Simulation summary

compound & system & method & remark & result \\
\hline
cluster of 6 Ti atoms on a MoTe2 monolayer & most stable cluster geometry obtained, surface reaction not included & rev-vdW-DF2 & the same calculation in r2SCAN+rVV10 missed its lab check & Eb/n relative to isolated adatoms (positive = attractive) 1.58 eV; energy to remove one atom from the cluster as an isolated adatom 2.15 eV; E_form per atom (vs. bulk metal) 1.78 eV; Eb = (E_slab + n E_atom − E_cluster/slab)/n 3.60 eV; dissociation energy into adsorbed 3-atom and 3-atom clusters 2.20 eV \\
a 6-atom Sb cluster on bare InP(110) & lowest form found, unreacted with the surface & r2SCAN+rVV10 & this method missed its lab check & Eb/n relative to isolated adatoms (positive = attractive) 0.86 eV; energy to remove one atom from the cluster as an isolated adatom 1.44 eV; Eb = (E_slab + n E_atom − E_cluster/slab)/n 2.89 eV; dissociation energy into adsorbed 4-atom and 2-atom clusters 1.30 eV; dissociation energy into adsorbed 3-atom and 3-atom clusters 1.85 eV \\
Rh_n (n = 3) on O-precovered W(110) (½ ML O in threefold hollows, 2×1 periodicity) & energetically lowest form found, including reactive binding to the surface & DFT (PBEsol) & the same calculation in r2SCAN+rVV10 missed its lab check; it reacts with the surface, and a lower structure may well be missing & Eb/n relative to isolated adatoms (positive = attractive) 0.27 eV \\
supported Fe_5 cluster on bare AlN(10-10) & most stable cluster geometry obtained, surface reaction not included & rev-vdW-DF2 & the same calculation in r2SCAN+rVV10 missed its lab check & Eb/n relative to isolated adatoms (positive = attractive) 1.14 eV; energy to remove one atom from the cluster as an isolated adatom 1.79 eV; E_form per atom (vs. bulk metal) 1.35 eV; Eb = (E_slab + n E_atom − E_cluster/slab)/n 3.68 eV; dissociation energy into adsorbed 3-atom and 2-atom clusters 1.70 eV \\
a 5-atom Nb cluster on Ag(111) & lowest form found, unreacted with the surface & RPBE & the same calculation in r2SCAN+rVV10 missed its lab check & Eb/n relative to isolated adatoms (positive = attractive) 2.39 eV; energy to remove one atom from the cluster as an isolated adatom 2.89 eV; E_form per atom (vs. bulk metal) 1.85 eV; Eb = (E_slab + n E_atom − E_cluster/slab)/n 4.54 eV; dissociation energy into adsorbed 3-atom and 2-atom clusters 2.78 eV \\
cluster of 2 Co atoms on Si(100)-(2×1) whose dimers each bear one OH group and one H atom, with the OH groups confined to one side of the row & energetically lowest form found, including reactive binding to the surface & r2SCAN+rVV10 & this method missed its lab check; an atom lies within the surface; it reacts with the surface, and a lower structure may well be missing & Eb/n relative to isolated adatoms (positive = attractive) -0.27 eV; Eb = (E_slab + n E_atom − E_cluster/slab)/n 3.45 eV \\
cluster of 2 Nb atoms on a MoSe2 monolayer & most stable cluster geometry obtained, surface reaction not included & HSE06+D3(BJ)//r2SCAN+rVV10 & the same calculation in r2SCAN+rVV10 missed its lab check; rests on an intact structure that is metastable against reacting with the surface & Eb/n relative to isolated adatoms (positive = attractive) 0.60 eV; energy to remove one atom from the cluster as an isolated adatom 1.20 eV; Eb = (E_slab + n E_atom − E_cluster/slab)/n 3.04 eV \\
a 5-atom Ni cluster on Pt(111) & lowest form found, unreacted with the surface & RPBE & the same calculation in r2SCAN+rVV10 missed its lab check & Eb/n relative to isolated adatoms (positive = attractive) 0.25 eV; energy to remove one atom from the cluster as an isolated adatom 0.49 eV; E_form per atom (vs. bulk metal) 0.49 eV; Eb = (E_slab + n E_atom − E_cluster/slab)/n 3.64 eV; dissociation energy into adsorbed 3-atom and 2-atom clusters 0.66 eV \\
4-atom Bi nanocluster on a single-layer 1T-SnS2 nanosheet & most stable cluster geometry obtained, surface reaction not included & HSE06+D3(BJ)//r2SCAN+rVV10 & the same calculation in r2SCAN+rVV10 missed its lab check; the intact adatom is only metastable & Eb/n relative to isolated adatoms (positive = attractive) 1.57 eV \\
3-atom titanium nucleus on the clean monoclinic HfO2(-111) surface & most stable cluster geometry obtained, surface reaction not included & DFT (PBEsol) & the same calculation in r2SCAN+rVV10 missed its lab check; rests on an intact structure that is metastable against reacting with the surface & Eb/n relative to isolated adatoms (positive = attractive) 1.16 eV; energy to remove one atom from the cluster as an isolated adatom 2.23 eV \\
2-atom magnesium cluster on the (0001) surface of ruthenium & most stable cluster geometry obtained, surface reaction not included & DFT (PBEsol) & the same calculation in r2SCAN+rVV10 missed its lab check & Eb/n relative to isolated adatoms (positive = attractive) -0.06 eV; energy to remove one atom from the cluster as an isolated adatom -0.12 eV; E_form per atom (vs. bulk metal) -0.82 eV; Eb = (E_slab + n E_atom − E_cluster/slab)/n 2.54 eV \\
cluster of 2 Mn atoms on a MoS2 monolayer & most stable cluster geometry obtained, surface reaction not included & rev-vdW-DF2 & the same calculation in r2SCAN+rVV10 missed its lab check; rests on an intact structure that is metastable against reacting with the surface & Eb/n relative to isolated adatoms (positive = attractive) 0.36 eV; energy to remove one atom from the cluster as an isolated adatom 0.72 eV \\